Computed values

rev-vdW-DF2 run on β-Si3N4(0001) with 6.0 NH2/nm² and 6.0 NH/nm², band of the bend of NH bonded to two Si (one mode per cell) at the reacting site after the step N-H* + SiPh(OMe)3 → N-SiPh(OMe)2* + MeOH, 1.5 nm² surface cell (remark: not checked against measurements; the product may have lower forms) finished: absolute IR intensity A per cell (E-field perpendicular to the surface) = 88 km/mol
RPBE//r2SCAN+rVV10 run on α-PdCl2(110), reaction Pd(N2H4)* + 2 Cl* → Pd vacancy + PdCl2(N2H4)(g) at a top Pd atom (originally bonded to 4 Cl), 1.55 nm² cell (remark: not checked against measurements) finished: desorption energy of the volatile etch product = 1.30 eV
HISS run on nitrogen substituting for oxygen near the interface of amorphous Al2O3 on amorphous InGaZn4O7, at a depth of 2.3 Å in amorphous Al2O3 from interface 1, 4-fold coordinated by Al (remark: one site in one model; the same calculation in HSE06 missed its lab check) finished: U_eff = E(q+1) + E(q−1) − 2E(q) at q = 0 = 0.17 eV
r2SCAN+rVV10//rev-vdW-DF2 run on reaction Ti(N(CH3)2)2Cl2* → Ti(N(CH3)2)Cl2* + N(CH3)2* on Si-terminated C54-TiSi2(111) precovered with 8.8 Cl per nm², supercell area of 1.36 nm² (remark: the same calculation in rev-vdW-DF2 missed its lab check on clean surfaces' barriers; the surface itself rearranges; counts from the reactant's rearranged layer; the top may be too high, as its layer is in a higher form than the reactant's; the search may have missed a lower arrangement of the layer; may include a further rebuilding of the surface; DFT didn't follow the whole path) finished: saddle-point energy with respect to the gaseous reactant = 3.50 eV
r2SCAN+rVV10 run on SiO2(101) (α-cristobalite, 4.9 single silanols/nm²), reaction O-H* + Ge(OEt)4 → O-Ge(OEt)3* + EtOH (first ligand exchange), cell area 1.63 nm² (remark: this method missed its lab check on barriers) finished: activation energy E_a measured from the adsorbed state = 0.79 eV, E_TS relative to the separated reactants = -0.58 eV
PBEsol on HSE06 geometries run on bixbyite In2O3 (Ia-3), Ga on In's site next to Ga on In's site, charge +1, spin 1/2, on the In site with 6 O at a mean 2.18 Å and the In site with 6 O at a mean 2.19 Å, about C1 symmetry, nucleus: In with 6 O at 2.13 to 2.27 Å, 4.78 Å from the atom with the most spin (remark: the sign means little, as η is near 1) finished: C_Q(¹¹⁵In) = 95.4 MHz
HSE06 ΔSCF run on amorphous Al2O3 on amorphous In3GaZn2O8, Al atom (bonded to 5 O at 1.80 to 2.01 Å; 3.2 Å from the defect's centre; 1.8 Å into the amorphous Al2O3 from the interface) at an O vacancy (charge +2; 2.1 Å into the amorphous Al2O3 from the interface) in a stack (remark: atoms' shifts narrowly missed their lab check; one small model of the interface; includes a wider rearrangement of the stack; atoms move off their sites; the frozen core made Al's shifts 12% off in test molecules) finished: XPS binding-energy shift of Al 2p from the same atom's defect-free value = 1.09 eV
PBE0-D3(BJ) on r2SCAN+rVV10 geometries run on amorphous GeS2, reaction Ge-S + NH3 → Ge-NH2 + H-S of one molecule with one Ge-S bond, at one 2.14 Å bond picked for a low transition state, with the attacked Ge bonded to 3 S, and the leaving S to 2 Ge at an angle of 100° to the bond (remark: the same calculation in r2SCAN+rVV10 missed its lab check on reaction energies; a learned potential made the glass; the attacked bond doesn't fully break) finished: ΔE_r with respect to the isolated gas molecule and the empty glass host (exothermic if < 0) = -0.68 eV
r2SCAN on HSE06 geometries run on zircon-type ZrSiO4, La_Zr defect, charge +1, spin 1, about C1 symmetry, nucleus: O with 1 Si at 1.66 Å and 2 Zr at 2.23 to 2.29 Å, 5.67 Å from the atom with the most spin (remark: the defect's images may have set the spin's place; in a test radical the isotropic part was over 25% off the all-electron value) finished: ¹⁷O isotropic hyperfine coupling constant = -24.8 MHz, electron–nuclear dipolar coupling constant T for ¹⁷O (A∥ = A_iso + 2T) = -24.0 MHz
r²SCAN run on nitrogen substituting for oxygen near the interface of amorphous HfO2 on amorphous InGaZn4O7, at a depth of 0.7 Å in amorphous HfO2 from interface 2, 3-fold coordinated by Hf (remark: one site in one model; a metastable level in HSE06; includes a wider rearrangement of the stack; not converged with the cell's size; the same calculation in HSE06 missed its lab check) finished: ε(+2/+1) − E_VBM, a-InGaZn4O7 = 1.01 eV
HSE06 on r2SCAN geometries run on amorphous In-Ga oxide (In:Ga = 2:1), O atom (bonded to 4 In; 3.12 Å from the defect) at interstitial H (charge +1; as a hydroxyl; nearest metals In at 2.6 Å, In at 2.6 Å, In at 2.8 Å, Ga at 2.8 Å and Ga at 3.0 Å) (remark: such values missed their lab check; a learned potential made the glass) finished: oxygen-17 quadrupolar coupling C_Q = -2.23 MHz
optB88-vdW//rev-vdW-DF2 run on the reaction HCO* → CO* + H* on Al/Cu-terminated η2-CuAl(001) (axes b < c < a) (remark: not checked against measurements) finished: reaction energy for separately adsorbed reactants and products = 0.70 eV
HISS run on an O vacancy near the interface of amorphous HfO2 on amorphous SiO2 (model 2), 5.3 Å into the amorphous SiO2 from interface 1, total charge 0, reaction: Si-Si + H2 → Si-H + H-Si (remark: one path at one site in one model; not checked against measurements) finished: initial-state energy, E_IS, with the lone neutral site and H2 in the gas phase as the energy zero = 0.08 eV, E_TS relative to neutral site + H2(g) = 2.06 eV, FS energy referenced to the separated reactants, neutral site and gas-phase H2 = -1.20 eV
r²SCAN run on Si, Cl_i–Se_Si pair, lowest-energy configuration for each charge state finished: trace of the relaxation volume tensor for q = +1, E_F at the VBM = 24.1 Å³, ΔV_rel (q = +1, E_F = E_C) = 21.3 Å³, lowest (most negative or least positive) strain derivative of the formation energy among defect orientations, (001) biaxial tension, charge state +1, Fermi level at the valence band maximum = -205 meV/%, (dE_f/dε_∥)_max over orientations, (001) biaxial strain, tension positive, q = +1, E_F = E_VBM = -175 meV/%, strain sensitivity of the defect formation energy under [110] uniaxial tensile stress, signed minimum over orientations (q = +1, Fermi level at VBM) = -210 meV/%, formation energy change per unit tensile strain under [110] uniaxial stress, highest value over orientations, q = +1, E_F at the valence band maximum = 18 meV/%
HSE run on wurtzite GaN (P63mc), As on N's site next to Ca on Ga's site, charge +2, spin 1/2, about C1 symmetry, nucleus: As with 1 N at 1.88 Å and 2 Ga at 2.36 to 2.38 Å, part of the defect and with the most spin finished: ⁷⁵As nuclear quadrupole coupling constant = -227 MHz, asymmetry parameter η = 0.42, spin-up minus spin-down electron count in the atom's Voronoi cell = 0.443 electrons, N_s↑ − N_s↓ in the atom's PAW sphere = 0.009 electrons, N_p↑ − N_p↓ in the atom's PAW sphere = 0.254 electrons, d-projected spin magnetization within the atom's PAW sphere = 0.003 electrons
PBEsol on HSE06 geometries run on AlN (aluminum nitride), S_N–Ge_Al pair, charge +1, spin 1/2, about Cs symmetry, nucleus: Al with 4 N at 1.88 to 1.92 Å, 2.67 Å from the atom with the most spin, mean of 2 alike (remark: this charge is never the stable one; the isotropic part lacks core polarization) finished: ²⁷Al isotropic hyperfine coupling constant = -6.08 MHz, b(²⁷Al) = (A_∥ − A_iso)/2 = 2.88 MHz
r2SCAN+rVV10 run on diamond(100)-(2×1), with one H on each dimer atom, after replacing 11.9 H per nm² by F, removal of one surface atom as CF(g), 1.01 nm² supercell (remark: not checked against measurements; an upper bound) finished: minimum removal energy over the sites sampled, any ligands coming from the surface = 8.79 eV
HSE06 on r2SCAN geometries run on amorphous phase of In-Ga-Zn-O with 3:2:1 cation stoichiometry, O atom (bonded to 1 In, 2 Ga and 1 Zn; 3.33 Å from the defect) at interstitial H (charge +1; as a hydroxyl; nearest metals Ga at 2.4 Å, Zn at 2.5 Å, Ga at 2.8 Å, Zn at 2.9 Å and Ga at 3.1 Å) (remark: such values missed their lab check; a learned potential made the glass) finished: oxygen-17 quadrupolar coupling C_Q = -2.26 MHz
HSE run on 4H-SiC, complex formed by F in an interstitial position and a vanadium substitutional on Si, 4H polytype, charge -1, spin 1/2, on the hexagonal site of Si, about Cs symmetry, nucleus: Si with 1 F at 1.88 Å and 4 C at 1.91 to 1.94 Å, 3.08 Å from the atom with the most spin, mean of 2 alike (remark: a mean over unlike nuclei or directions; the isotropic part lacks core polarization) finished: smallest-magnitude principal value of the ²⁹Si hyperfine tensor = -22.2 MHz, ²⁹Si hyperfine parameter A_2 (principal values ordered by magnitude) = -22.7 MHz, largest-magnitude principal value of the ²⁹Si hyperfine tensor = -28.0 MHz
PBEsol + harmonic transition-state theory on rescaled r2SCAN geometries and vibrations run on TaC (tantalum carbide) (Fm-3m, No. 225), interstitial He diffusion (remark: not checked against measurements; the barrier differs much at the rougher settings that chose the path; most of the impurity would be trapped at vacancies, so a measured diffusivity would be lower) finished: log₁₀[D(100 °C)/(m² s⁻¹)] = -15.3, log₁₀[D(400 °C)/(m² s⁻¹)] = -11.2, log₁₀[D(800 °C)/(m² s⁻¹)] = -9.3, diffusion activation energy Q (from the slope of the Arrhenius plot at 400 °C) = 0.69 eV, log₁₀ of the diffusivity prefactor in m²/s at 400 °C = -6.1
r2SCAN+rVV10 run on hydroxylated rutile SnO2(110), with 4.7 terminal OH and 4.7 bridging OH per nm², reaction O-H* + Sn(NEtMe)4 → O-Sn(NEtMe)3* + HNEtMe (first ligand exchange), 1.29 nm² cell (remark: not checked against measurements; sensitive to the slab's thickness) finished: E_rxn at the most stable site found (separated products vs. separated reactants) = -1.25 eV
r²SCAN run on amorphous GaZnO_x (Ga/Zn = 1/1), Ga atom (bonded to 4 O at 1.83 to 1.88 Å) (the highest in coupling of 3 such), sample 6, generated by quenching, no defect introduced (remark: such values missed their lab check; a learned potential made the glass) finished: quadrupole interaction constant C_Q of the ⁷¹Ga nucleus = 10.8 MHz, electric field gradient asymmetry parameter = 0.58
LDA on r2SCAN+rVV10 geometries run on wurtzite Al0.86B0.14N(0001) film sandwiched between two Mo(111) electrodes under short-circuit boundary conditions, bcc molybdenum constrained to the film's in-plane cell, ordered alloy 8 cationic layers thick with minority cations along zigzag chains, one domain, sharp interfaces (remark: not checked against measurements) finished: out-of-plane internal field E_int in the film (positive if parallel to the polarization) = -4.2 MV/cm
RPBE//rev-vdW-DF2 run on the reaction CH3CH* → CH2CH* + H* on Al-terminated D023-ZrAl3(110) (remark: not checked against measurements) finished: reaction energy for separately adsorbed reactants and products = 0.55 eV